Computed values

| crystal | symmetry | theory | result | lab value |
|---|---|---|---|---|
| Cs2TlScF6 | I4/m | r2SCAN meta-GGA | density 5.09 g/cm³; energy above competing phases -5 meV/atom; cohesive energy 4.62 eV/atom | - |
| PbCu2O4 | I41/a | r2SCAN meta-GGA | density 8.65 g/cm³; states at Fermi level 0.10 per eV per atom | - |
| B6Se | Pmna | r2SCAN+rVV10 | density 3.60 g/cm³; energy above competing phases -97 meV/atom; cohesive energy 5.98 eV/atom | - |
| V8O7F2 | P-3m1 | r2SCAN+rVV10 | density 5.43 g/cm³; cohesive energy 5.99 eV/atom | - |
| SrFe2O4 | Cm | r2SCAN meta-GGA | density 4.32 g/cm³; energy above competing phases 5 meV/atom; cohesive energy 5.36 eV/atom | - |
| Mo4MnSiB2 | I4/mcm | r2SCAN meta-GGA | density 8.37 g/cm³; energy above competing phases -6 meV/atom; cohesive energy 5.81 eV/atom; states at Fermi level 0.53 per eV per atom | - |
| CsCu2F6 | I41/amd | GGA-PBE | density 4.42 g/cm³; energy above competing phases -40 meV/atom; cohesive energy 3.48 eV/atom; states at Fermi level 0.38 per eV per atom | - |
| PbI2 | Cmmm | GGA-PBE | density 5.22 g/cm³; energy above competing phases 71 meV/atom; cohesive energy 2.46 eV/atom | PbI2 (P-3m1): density 6.3 g/cm³ (single crystal), cohesive energy 1.97 eV per atom |
| Bi2Cu7S7 | Cm | r2SCAN meta-GGA | density 5.96 g/cm³; cohesive energy 3.54 eV/atom; states at Fermi level 0.257 per eV per atom | - |
| TmPt2Sn | Fm-3m | GGA-PBE | density 14.49 g/cm³; states at Fermi level 0.47 per eV per atom | - |
| FeTaSe3 | P21/m | r2SCAN+rVV10 | density 7.15 g/cm³; energy above competing phases 14 meV/atom; cohesive energy 4.98 eV/atom; states at Fermi level 0.13 per eV per atom | - |
| Hf9Re3PtSi | P63/mmc | r2SCAN meta-GGA | density 14.62 g/cm³; cohesive energy 6.97 eV/atom; states at Fermi level 0.379 per eV per atom | - |
| NaNiPO4·3H2O | P3 | r2SCAN+U+rVV10 | density 2.91 g/cm³ | - |
| LiFe(AsO4)(OH) | P-1 | r2SCAN+U | density 3.87 g/cm³; energy above competing phases -18 meV/atom | - |
| Pa2O5 | Cmmm | r2SCAN meta-GGA | density 6.91 g/cm³; energy above competing phases 45 meV/atom; cohesive energy 7.57 eV/atom | Pa2O5 (cubic fluorite-related, Fm-3m): density 11.14 g/cm³ |
| Na2PbO3 | C2/m | r2SCAN meta-GGA | density 6.41 g/cm³; cohesive energy 3.74 eV/atom | - |
| Co4Ni5H | I4/mmm | r2SCAN meta-GGA | density 9.01 g/cm³; energy above competing phases 29 meV/atom; cohesive energy 4.44 eV/atom; states at Fermi level 0.69 per eV per atom | - |
| Cs2AgNiF6 | P4/mmm | r2SCAN+U | density 5.61 g/cm³; energy above competing phases 30 meV/atom | - |
| ordered BaSb0.5As0.5 | P31m | r2SCAN meta-GGA | density 4.91 g/cm³; energy above competing phases 10 meV/atom; cohesive energy 3.63 eV/atom | - |
| KCd(CO3)F | P-6c2 | r2SCAN meta-GGA | density 3.78 g/cm³; energy above competing phases -23 meV/atom; cohesive energy 4.64 eV/atom | - |
| BaV2O6 | Fd-3m | r2SCAN meta-GGA | density 4.79 g/cm³; energy above competing phases 202 meV/atom; cohesive energy 5.80 eV/atom | - |
| ZnSb2O6 | P-31m | r2SCAN+rVV10 | density 6.50 g/cm³; energy above competing phases 82 meV/atom; cohesive energy 4.30 eV/atom | ZnSb2O6 (ordonezite, P42/mnm): density 6.64 g/cm³ |
| K2Hf2O5 | Pnna | r2SCAN meta-GGA | density 6.33 g/cm³; energy above competing phases 5 meV/atom; cohesive energy 6.30 eV/atom | - |
| As2Te6Cl4 | C2 | r2SCAN+D4 | density 4.16 g/cm³; energy above competing phases 54 meV/atom | - |
| CaAg | Cmcm | r2SCAN meta-GGA | density 4.58 g/cm³; energy above competing phases -31 meV/atom; cohesive energy 2.78 eV/atom; states at Fermi level 0.62 per eV per atom | - |
| Ba3AsI3 perovskite | - | r2SCAN meta-GGA | density 4.39 g/cm³; energy above competing phases 57 meV/atom; cohesive energy 3.67 eV/atom | - |
| Zr5Sb3 | P63/mcm | r2SCAN+rVV10 | density 7.63 g/cm³; energy above competing phases 20 meV/atom; cohesive energy 5.58 eV/atom; states at Fermi level 0.70 per eV per atom | - |
| SrEu(CO3)2 | R3m | r2SCAN meta-GGA | density 4.69 g/cm³; energy above competing phases 32 meV/atom; cohesive energy 6.02 eV/atom | - |
| thortveitite-type Mn2P2O7 | - | GGA-PBE | density 3.63 g/cm³; cohesive energy 5.28 eV/atom | density 3.71 g/cm³ (monoclinic, 298 K) |
| CdNi2O3 | P-3m1 | r2SCAN+U | density 7.43 g/cm³; energy above competing phases 57 meV/atom | - |
| ordered Cs0.5Rb0.5Sn | C2/c | r2SCAN meta-GGA | density 4.02 g/cm³; energy above competing phases 11 meV/atom; cohesive energy 2.37 eV/atom | - |
| Co9H | P-3m1 | r2SCAN meta-GGA | density 8.82 g/cm³; cohesive energy 4.46 eV/atom; states at Fermi level 0.59 per eV per atom | - |